Calculated properties

Q: What does PBE give for Al3Ag (#123) (-2% biaxial strain in the (001) plane)?
A: The lattice parameter along the a axis is 2.831 Å, the c-axis lattice parameter is 8.109 Å, the density is 4.825 g/cm^3, the nearest-neighbor distance averaged over all atoms is 2.831 Å, the minimum first-shell coordination distance d_min of Al is 2.831 Å and the distance from aluminum to the furthest atom in its first coordination sphere is 2.858 Å.

Task: estimate the WC result for SnO2 (Fd-3m) (remark: doubtful: it includes the strain energy of another functional's geometry).
Answer: enthalpy of formation -1.23 eV per atom
Experimentally, SnO2 (rutile, P42/mnm) has a formation enthalpy of -138.8 kcal/mol.

Task: estimate the PBEsol result for Mn3LiNaO6 (#5).
Answer: minimum first-shell coordination distance d_min of Mn 1.879 Å and distance from manganese to the furthest atom in its first coordination sphere 2.163 Å

Task: estimate the PET-OMAD-S+D3(BJ) (machine-learned potential) result for GaInSe2 (#164) (+1.2% biaxial strain in the (0001) plane).
Answer: lowest zone-centre optic mode frequency (negative when imaginary) 22.21 cm⁻¹

Task: estimate the PBE result for Ge5Si (#156).
Answer: theoretical minimum direct energy gap 0.313 eV

Q: What does LDA give for V4TaHfN6 (#156) (-2.4% biaxial strain in the (10-10) plane, other dimensions held)?
A: The near-Fermi-level density of states (DOS, window half-width ≈ 0.4 eV) is 0.626 states/eV per atom, the E_strained − E_unstrained is 27.92 meV/atom and the average in-plane normal stress (+ tensile, − compressive) is -21.69 GPa.

Task: estimate the r2SCAN+D3(BJ) result for ReSTe (#187).
Answer: lattice parameter along the a axis 3.363 Å, c-axis lattice parameter 12.97 Å, density 9.042 g/cm^3 and nearest-neighbor distance averaged over all atoms 2.547 Å

Q: What does SevenNet-0+D3(BJ) (machine-learned potential) give for CrMoS4 (#187) (+2.4% biaxial strain in the (0001) plane, other dimensions held) (remark: without LO-TO splitting)?
A: The top zone-centre optical mode is 422 cm⁻¹.